Compound; Case; Theory; Remark; Result
InP(110) covered by PtGe₂(110); -; r2SCAN+rVV10; -; "shortest interatomic distance across the interface 2.32 Å; interface dipole -0.14 eV"
CoGa₃ on a Si(100) substrate; -; r2SCAN with HSE06 band edges; this method failed its lab check; "Schottky barrier height for electrons 0.46 eV; Schottky barrier height for holes 0.66 eV"
ScPt3 on AlN(000-1); -; r2SCAN meta-GGA; -; areal energy density of the interface 1.73 J/m2
amorphous SiO₂/largely crystalline HfO₂ with a mixed oxide layer of 50% Mg and 50% Sr; -; r2SCAN with HSE06's opening; a learned potential made the glass; calculated slab band gap 4.841 eV
interfacial W_Ni in NiSi(001)/Si(001); 1.12×10¹⁴ cm⁻²; HSE06 hybrid DFT; "a lone dopant may differ; an idealized interface; the same calculation in r2SCAN failed its lab check"; "barrier height for electrons (ΦB,n) 0.81 eV; Schottky barrier height to p-type material, φBp 0.34 eV"
Au(001)/In₂O₃(0001) (corundum structure) interface; -; r2SCAN+rVV10 with HSE06 band edges; -; Schottky barrier height for electrons 0.65 eV
interface between Ba₂Ga₂O₅ and GaN; -; r2SCAN meta-GGA; a learned potential made the glass; "insulator mass density ρ 5.023 g cm⁻³; ε∞ of the gate dielectric 3.243"
Bi in place of Ge or Si at the interface of Ge on Si0.25Ge0.75(001); 1.59×10¹⁴ per cm²; r2SCAN meta-GGA; the alloy is an ordered stand-in; "energy difference ΔE (Ge site in the bulk-like region of Si₀.₂₅Ge₀.₇₅ minus main interfacial site) 0.00 eV; energy difference ΔE (Si site in the bulk-like region of Si₀.₂₅Ge₀.₇₅ minus main interfacial site) 0.04 eV; relative energy (Si-site substitution in the 6th Si₀.₂₅Ge₀.₇₅ atomic layer vs. main interfacial site) 0.04 eV; solute energy measured from the principal interface site (substitutional for Ge, third Si₀.₂₅Ge₀.₇₅ atomic plane) 0.00 eV; solute energy relative to the main interface site (substituted for Ge, second atomic layer on the Si₀.₂₅Ge₀.₇₅ side) 0.00 eV; energy of the Ge-site substitutional defect in the first atomic layer on the Si₀.₂₅Ge₀.₇₅ side, relative to the primary interface site 0.03 eV"
amorphous Ga0.9Y0.1O1.29N0.14 on GaN; -; r2SCAN with hybrid band edges; a learned potential made the glass; hole barrier height 0.757 eV
CdS0.1875Se0.8125/ZnTe on ZnTe(001); -; HSE06 + SOC; -; "CBO (ZnTe − CdS₀.₁₈₇₅Se₀.₈₁₂₅) 1.359 eV; VBO (CdS₀.₁₈₇₅Se₀.₈₁₂₅ − ZnTe) -0.844 eV; calculated band gap of CdS₀.₁₈₇₅Se₀.₈₁₂₅ 1.474 eV; calculated band gap of ZnTe 1.989 eV"
Fm-3m YSe(100) on I4/mcm TiSb2(110); -; r2SCAN+rVV10; -; "work of separation 1.35 J/m2; shortest interatomic distance across the interface 2.97 Å; work function difference (YSe minus TiSb₂) -2.27 eV"
Al_Ge or Al_Si at the Si₀.₅Ge₀.₅/Ge(001) heterointerface; 1.55×10¹⁴ cm⁻²; r2SCAN meta-GGA; the alloy is an ordered stand-in; "energy difference ΔE for Ge-site substitution in bulk-like Ge, measured from the main interface site -0.03 eV; relative energy ΔE (Ge site, Ge atomic layer 6, main interface site = 0) -0.02 eV; E(Ge site, 3rd atomic layer of Ge) − E(main interface site) 0.00 eV; energy for Ge-site substitution in the second atomic layer of Ge with respect to the main interfacial site 0.01 eV; E(Ge site, 1st atomic layer of Ge) − E(main interface site) 0.09 eV; energy of the Ge-site substitutional defect in the first atomic layer on the Si₀.₅Ge₀.₅ side, relative to the primary interface site 0.10 eV"
AgAlSe₂(101)/AgGaS₂(101); -; r2SCAN+rVV10 with HSE06 band edges; not checked against measurements; "VBO (AgAlSe₂ − AgGaS₂) 0.18 eV; CBO (AgAlSe₂ − AgGaS₂) 0.22 eV"
two-layer Sb₂Te₃ slab; -; r2SCAN+rVV10; -; "interfacial normal stiffness 35.1 GPa/nm; shear-mode force constant per unit area 17.4 GPa/nm; interlayer gap between outermost atomic planes 2.992 Å"
PtSb on a c-BN(110) substrate; -; r2SCAN with HSE06 band edges; this method failed its lab check; "Schottky barrier height for electrons 2.72 eV; Schottky barrier height for holes 3.06 eV"
Ba₂ZrO₄(001)/cubic CdS(100); -; r2SCAN+rVV10 with HSE06 band edges; -; "VBO (Ba₂ZrO₄ − CdS) -0.46 eV; CBO (Ba₂ZrO₄ − CdS) 2.04 eV"